* FeCeGe3 [I4mm], -2% uniaxial strain along [001]: r2SCAN energy relative to the unstrained cell 3.402 meV/atom, uniaxial stress, positive in tension -2.812 GPa
* LiKO [Cmce], +1.5% shear strain between [100] and [010]: LDA energy relative to the unstrained cell -0.080 meV/atom, shear stress -0.033 GPa
* Cu2ZnSnS4 [I-4], -1.2% biaxial strain in the (001) plane: PET-OMat-S (machine-learned potential) energy relative to the unstrained cell 1.430 meV/atom, mean in-plane stress, positive in tension -0.944 GPa
* ordered Ta0.25Nb0.75As0.5P0.5 [Cm], -3.6% biaxial strain in the (001) plane: r2SCAN energy relative to the unstrained cell 42.96 meV/atom, mean in-plane stress, positive in tension -12.03 GPa
* B3 beryllium telluride, +2.4% biaxial strain in the (110) plane, other dimensions held: WC energy relative to the unstrained cell 11.15 meV/atom, mean in-plane stress, positive in tension 3.274 GPa
* δ-SnAu [P63/mmc], +2.4% biaxial strain in the (0001) plane: WC (remark: doubtful) energy relative to the unstrained cell 11.99 meV/atom
* h-boron nitride [P63/mmc], +0.75% uniaxial strain along [1-100]: rVV10 energy relative to the unstrained cell 1.302 meV/atom, uniaxial stress, positive in tension 6.078 GPa
* PbMg2SiSb4 [I-4], -0.8% biaxial strain in the (001) plane: r2SCAN energy relative to the unstrained cell 0.686 meV/atom, mean in-plane stress, positive in tension -0.417 GPa
* RbCsTeF6 [P3], +1% biaxial strain in the (0001) plane, other dimensions held: vdW-DF3-opt1 energy relative to the unstrained cell 0.623 meV/atom, mean in-plane stress, positive in tension 0.547 GPa
* ZnMg2O3 [P-6m2], +2% biaxial strain in the (0001) plane: rigid-ion Morse (force field) energy relative to the unstrained cell 6.867 meV/atom, mean in-plane stress, positive in tension 4.686 GPa
* delafossite silver aluminate [R-3m], -1.6% biaxial strain in the (0001) plane: r2SCAN energy relative to the unstrained cell 7.587 meV/atom, mean in-plane stress, positive in tension -6.830 GPa
* HfSiC2 [P3m1], +0.5% uniaxial strain along [0001]: OFR2 energy relative to the unstrained cell 0.166 meV/atom, uniaxial stress, positive in tension 0.861 GPa
* CdCa2IBr5 [Cm], +1.2% uniaxial strain along [010]: PET-OMAD-S+D3(BJ) (machine-learned potential) energy relative to the unstrained cell 0.475 meV/atom, uniaxial stress, positive in tension 0.423 GPa
* Au3Cs3P2 [R-3m], +2.25% uniaxial strain along [11-20]: PBEsol energy relative to the unstrained cell 0.738 meV/atom, uniaxial stress, positive in tension 0.337 GPa
* In4AlGaN6 [Pm], +2% uniaxial strain along [100], other dimensions held: PBEsol energy relative to the unstrained cell 4.438 meV/atom, uniaxial stress, positive in tension 5.089 GPa
* TlMgRbF4 [I4mm], +2.4% biaxial strain in the (001) plane: PBEsol energy relative to the unstrained cell 5.141 meV/atom, mean in-plane stress, positive in tension 2.009 GPa
* gallium monoxide [Imm2], +1% uniaxial strain along [010], other dimensions held: GFN1-xTB (tight binding) energy relative to the unstrained cell 0.630 meV/atom, uniaxial stress, positive in tension 1.225 GPa
* ordered Al0.5In0.5GaNAs [Pm], +3% biaxial strain in the (001) plane: PET-OMat-S (machine-learned potential) energy relative to the unstrained cell 17.28 meV/atom, mean in-plane stress, positive in tension 4.995 GPa
* SnSrF6 [P312], +5.4% shear strain between [11-20] and [1-100]: WC energy relative to the unstrained cell 0.967 meV/atom, shear stress 0.327 GPa
* Cd2Ge2AsP3 [C2], +1% uniaxial strain along [100]: SG4 energy relative to the unstrained cell 0.484 meV/atom, uniaxial stress, positive in tension 0.723 GPa
* CuPN2 [I-42d], -3.6% uniaxial strain along [001], other dimensions held: LDA energy relative to the unstrained cell 14.57 meV/atom, uniaxial stress, positive in tension -14.20 GPa
* ZnCdMgS3 [P3m1], -2.4% biaxial strain in the (0001) plane: PBEsol energy relative to the unstrained cell 9.393 meV/atom, mean in-plane stress, positive in tension -2.740 GPa
* ordered Mg0.5Cd0.5S0.5Te0.5 [Pmm2], -4.5% biaxial strain in the (001) plane: PBEsol energy relative to the unstrained cell 17.01 meV/atom, mean in-plane stress, positive in tension -2.208 GPa
* Rh3Ti [Pm-3m], -1.5% uniaxial strain along [001]: PET-OMAD-S (machine-learned potential) energy relative to the unstrained cell 2.275 meV/atom, uniaxial stress, positive in tension -3.497 GPa